First-principles data

DFT (PBEsol) predicts that the band of the Si-O stretch of OH bonded to Si (mixed with the bend of OH bonded to Si; motion of the slab's own bonds; the higher in wavenumber of 2 such; one mode per cell) at the reacting site before the step O-H* + O-SiH3* → (O)2SiH2* + H2 (earlier: SiH3(NiPr2) binds at O-H and loses NiPr2 as HNiPr2) on a-SiO₂ surface at a coverage of 4.1 OH/nm² (1.5 nm² cell) (remark: such values missed their lab check in r2SCAN+rVV10; one small patch, and a learned potential made the glass) has a harmonic vibrational frequency of 1051 cm-1.
r2SCAN meta-GGA gives an Pt atom inserted into amorphous Cu₅₀Zr₅₀ (relaxed from the largest voids, mean over sites) (remark: this method missed its lab check; a learned potential made the glass; other atoms move most in some hops; single hops understate the barrier to diffusion) an energy barrier of the most facile single hop of 0.96 eV.
HISS gives defect complex of Sn_Ga and H near the interface of amorphous HfO₂ on amorphous InGa₃Zn₂O₈ (1.2 Å into the amorphous InGa3Zn2O8 from interface 1) (remark: one site in one model; one charge is only metastable; the glass itself may hold the carrier; includes a wider rearrangement of the stack; its depth differs with its charge; the same calculation in HSE06 missed its lab check) an ε(+2/0) − E_VBM, a-InGa₃Zn₂O₈ of 4.16 eV.
PBEsol on HSE06 geometries gives Si_C-Ti_Si in 4H-SiC (4H polytype, charge +1, spin 1/2, on the quasi-cubic site of C and the quasi-cubic site of Si, about C3v symmetry, nucleus: C with 3 Si at 1.86 to 1.90 Å and 1 Ti at 1.97 Å, 3.02 Å from the atom with the most spin, mean of 3 alike) a carbon-13 contact hyperfine coupling of 5.99 MHz, a dipolar ¹³C hyperfine coupling constant T (A∥ = a_iso + 2T) of 4.38 MHz and a N↑ − N↓ in the atom's Voronoi cell of 0.043 electrons.
DD-PBE0 on HSE06 geometries gives Nb_Zr-Fᵢ in monoclinic ZrO₂ (P2₁/c, monoclinic) (charge -2, spin 1, about C1 symmetry, nucleus: O with 3 Zr at 2.14 to 2.22 Å and 1 Nb at 2.22 Å, 2.22 Å from the atom with the most spin) an isotropic ¹⁷O HFCC of 1.60 MHz, an anisotropic ¹⁷O hyperfine coupling constant b (A∥ = a + 2b) of 1.46 MHz, an eQV_zz/h at the ¹⁷O nucleus of -0.77 MHz and a N↑ − N↓ in the atom's Voronoi cell of 0.059 electrons.
r2SCAN meta-GGA predicts that La on Hf's site next to interstitial H in HfO2 (Pca21) (charge 0, C1 symmetry, local vibrational mode: the highest of 2, mainly a stretch of O-H) has a fraction of the mode's kinetic energy localized on the defect's H atom of 0.94 and a modal KE fraction (O neighbour, 0.97 Å from defect H) of 0.06.
DFT (PBEsol) gives the band of the O-H stretch of weakly hydrogen-bonded OH bonded to two Al (2 modes per cell) at the reacting site before the step O-H* + O-HfCl3* → (O)2HfCl2* + HCl (earlier: HfCl4 binds at O-H and loses Cl as HCl) on hydroxylated α-Al₂O₃(0001) with a bridging OH density of 15.3 nm⁻² (1.4 nm² cell) (remark: not checked against measurements) an out-of-plane IR intensity per cell of 220 km/mol.
r2SCAN meta-GGA predicts that an In atom (with a share of the trapped electrons; neighbours O at 2.09, 2.14 and 2.19 Å; nearest metal Ga at 3.04 Å; 4.76 Å from the defect) at an O vacancy holding one H (charge -1; as H on metal; the missing O was bonded to 1 In and 2 Zn; nearest metals Zn at 1.8 Å, Zn at 2.0 Å, In at 2.1 Å, In at 3.3 Å and Ga at 3.4 Å) in amorphous oxide with a metal composition of In:Ga:Zn = 3:1:2 (remark: such values missed their lab check, which had only other elements; a learned potential made the glass; it may ionize in a larger cell; metals trap two of the electrons, and in HSE06 such forms are almost never as stable as charge +1) has a ¹¹⁵In quadrupolar coupling constant C_Q of -270 MHz and an asymmetry ηQ of the quadrupole coupling tensor of 0.57.
r2SCAN meta-GGA gives Al_B-N_B in h-BN (P6₃/mmc, hexagonal) (at the measured lattice, charge +2) (remark: such values missed their lab check, which had only other elements) an initial-state B 1s BE shift vs. pristine bulk (one atom, 4.2 Å from defect center) of 2.37 eV.
rev-vdW-DF2 gives an ordered monolayer of the carboxylic acid C11H5F17O2 (R-COOH → RCOO* + ½ H2, R = 1H,1H,2H,2H-perfluorodecyl) on bare NiAl(110) (3.46 molecules per nm², 2 per cell) a number of gauche defects in the chains of 1 per cell, an average number of bonds to the surface of 2 per molecule and an average adsorbate–substrate bond length d(O–Al) of 1.90 Å.
r2SCAN+rVV10 predicts that the reaction SiH3(NiPr2) → SiH3* + NiPr2* (dissociative adsorption) on bare rutile TiO2(110) (1.15 nm² cell) (remark: not checked against measurements; sensitive to the slab's thickness) has a pre-reaction adsorption energy, negative when bound of -1.03 eV, a reaction energy relative to the separated reactants of -1.68 eV and an E_rxn at the most stable site found (product vs. separated reactants) of -1.87 eV.
RPBE//rev-vdW-DF2 predicts that the decomposition of surface-bound HCHO to surface-bound HCO and H on Ir(111) with 2.9 coadsorbed PF₃ per nm² (1.03 nm² cell) (remark: the saddle is mainly another motion than the bond's breaking; the clean surface's value is doubtful) has a transition-state energy relative to that on the clean surface, both referenced to the gas phase of 0.01 eV.
r2SCAN meta-GGA gives a Ga atom (with a share of the trapped electrons; neighbours O at 1.91, 1.93 and 1.98 Å; nearest metal Zn at 2.42 Å; 1.71 Å from the defect) at an O vacancy with one H 2.0 Å away (charge -1; as H on metal; the missing O was bonded to 1 In, 1 Ga and 1 Zn; the metals nearest to the vacant site are Zn at 1.6 Å, Ga at 1.7 Å, In at 2.3 Å, Zn at 3.4 Å and In at 3.4 Å) in amorphous oxide with a metal composition of In:Ga:Zn = 5:1:6 (remark: not checked against measurements; a learned potential made the glass; it may ionize in a larger cell; metals trap two of the electrons, and in HSE06 such forms are almost never as stable as charge +1; without the cell's charged background, about 0.2 eV higher per unit of positive charge; with the core hole its sign may differ) a Ga 1s XPS binding energy shift (initial-state approximation) referenced to the mean of all Ga sites in the defect-free film of -0.30 eV and an initial-state Ga 1s core-level binding energy shift relative to the same atom in the defect-free structure of -0.18 eV.
ωB97M-V/SMD//B3LYP-D4 predicts that the second reaction intermediate for hydrolysing the Ge–Se bond of GeH₂(OH)–SeGeH₃ (a cluster representing GeSe) under acid conditions with H₃O⁺ in water (3 further explicit waters, etchant at 1 mol/L, associative path; at this point: adduct) has a Wiberg bond index (WBI) for the Ge-Se bond to the departing group of 0.29, an intrinsic atomic orbital (IAO) charge on the Ge center of 1.09 e and an intrinsic atomic orbital (IAO) charge of the departing selenium of -0.13 e.
PBEsol on r2SCAN geometries gives a Nb_W center in W₂C (P3̄1m, trigonal) (remark: not checked against measurements) a Nb impurity formation energy, referenced to bulk Nb and bulk W of -0.99 eV.
RPBE predicts that interstitial O at the coincidence interface of tetragonal MoSi2(110) with O-terminated α-quartz SiO2(0001) (one solute atom per 1.59 nm², matched at 9:7 surface cells, rotated by 19°, SiO2 strained by 4.4% and 4%) (remark: not checked against measurements; an idealized interface, with no sites tried inside the SiO2; the partner has distorted) has a segregation energy for the energetically preferred site, interstitial solute in bulk MoSi₂ as reference (negative = stable segregation) of -4.59 eV.
HSE06 hybrid DFT gives B_Ga-Fᵢ in wurtzite GaN (P6₃mc, hexagonal) (charge 0, spin 1/2, about Cs symmetry, nucleus: Ga with 4 N at 1.92 to 1.95 Å, 1.92 Å from the atom with the most spin) (remark: the isotropic part lacks core polarization) a smallest-magnitude principal value of the ⁶⁹Ga hyperfine tensor of -37.4 MHz, an intermediate-magnitude principal value of the ⁶⁹Ga hyperfine tensor of -43.9 MHz and a largest-magnitude principal value of the ⁶⁹Ga hyperfine tensor of -46.2 MHz.
vdW-DF2 gives EtSH adsorbed on bare Ag(111) (coverage 0.87 per nm², intact) (remark: the same calculation in r2SCAN+rVV10 missed its lab check) an energy of adsorption, negative when adsorption is favorable of -0.44 eV.
r2SCAN+rVV10 predicts that V_Se with an added Cl in the near-interface region of amorphous HfO₂ on a WSe₂ monolayer (1.6 Å into the monolayer WSe2 from interface 1) (remark: one site in one model; its depth differs with its charge; the same calculation in HSE06 missed its lab check) has a +1/-1 transition energy above the valence-band top of single-layer WSe₂ of 0.76 eV and a -1/-2 transition energy above the valence-band top of single-layer WSe₂ of 1.06 eV.
binary-encounter-Bethe (BEB) theory on G0W0 levels//ωB97X-D3(BJ) predicts that gaseous SiF3 (name: silicon trifluoride) (remark: not checked against measurements) has an electron ionization (EI) cross-section peak energy of 108 eV.
transition-state theory with Eckart tunneling on PBE0-D3(BJ)//ωB97X-D3(BJ) gives the gas-phase conversion of TaBr₅ to Ta(CH₃S)Br₄ via protonolysis by CH₃SH with release of HBr (remark: the same calculation in ωB97M-V missed its lab check on rates) a log10(k∞/cm³ molecule⁻¹ s⁻¹) at 100 °C of -16.0, a log10(k∞/cm³ molecule⁻¹ s⁻¹) at 200 °C of -15.7, a log10(k∞/cm³ molecule⁻¹ s⁻¹) at 300 °C of -15.4 and a log10(k∞/cm³ molecule⁻¹ s⁻¹) at 400 °C of -15.2.
HSE06 on r2SCAN geometries predicts that a Zn atom (bonded to 3 O; to 4 O without the defect; 2.18 Å from the defect) at an O vacancy holding one H (charge -1; as H on metal; the missing O was bonded to 1 In, 1 Ga and 2 Zn; nearest metals In at 1.7 Å, Zn at 2.1 Å, Zn at 2.2 Å, Ga at 2.6 Å and Ga at 3.5 Å) in amorphous oxide with a metal composition of In:Ga:Zn = 1:1:2 (remark: such values missed their lab check; a learned potential made the glass; metals trap two of the electrons, and in HSE06 such forms are almost never as stable as charge +1; the sign means little, as η is near 1) has a zinc-67 quadrupolar coupling C_Q of 17.4 MHz.
rev-vdW-DF2 gives the reaction Ru(EtCp)2* + H* → Ru(EtCp)* + EtCpH* on Al/Ru-terminated RuAl(110) (EtCpH: 1-ethylcyclopentadiene) (remark: this method missed its lab check; the path may rise further; only an estimate, as no saddle converged) an activation barrier with respect to the separately adsorbed reactants of 2.03 eV.
HSE06 hybrid DFT gives a Rh_Zn center in Zn₇MgSe₈ (F4̄3m, cubic) (an ordered alloy, on the 4b site with 4 Se neighbours at a mean 2.47 Å) a nearest-neighbour Rh–Se distance, charge state +1 of 2.41 Å, a Δr(Rh) from the lattice site, q = +1 of 0.05 Å, a nearest-neighbour Rh–Se distance, charge state 0 of 2.50 Å, a Δr(Rh) from the lattice site, q = 0 of 0.02 Å, a nearest-neighbour Rh–Se distance, charge state -1 of 2.52 Å and a Δr(Rh) from the lattice site, q = -1 of 0.19 Å.